compound	space group	case	method	remark	result
NdHO (201) surface	No. 129	terminated by H3O3 over HO	r²SCAN	4f levels left out	isotropic surface stress f (tensile positive) 1.2 N/m
KZnSb (0001) surface	No. 194	terminated by a half-occupied layer of K over ZnSb	r²SCAN+rVV10	The ionisation energy lies outside the usual range, so it may be wrong	surface energy σ 0.49 J/m^2
DyCuSb2 (100) surface	No. 129	terminated by DyCuSb2 over DyCuSb2	r²SCAN	-	work function φ 4.25 eV
Rh3Ga5 (001) surface	No. 2	terminated by Ga over Rh	r²SCAN	-	work function φ 4.37 eV
YPd3S4 (100) surface	No. 223	terminated by a half-occupied layer of YPd2 over PdS4	r²SCAN	-	work function φ 3.97 eV
InGa3As4	No. 215	C incorporated on the As sublattice	r²SCAN+rVV10 with HSE06 band edges	-	E(0/−) - E_VBM 0.03 eV; E_CBM - E(0/−) 0.97 eV
Cd5ZnO6 (131) surface	No. 12	terminated by Cd5ZnO6 over Cd5ZnO6	r²SCAN	-	outward relaxation of surface O atoms relative to the slab center 0.01 Å; outward relaxation of surface Cd atoms relative to the slab center 0.02 Å; outward relaxation of surface Zn atoms relative to the slab center -0.17 Å
Ho2O2S (01-11) surface	No. 164	terminated by O over Ho	r²SCAN	-	surface energy σ 0.85 J/m^2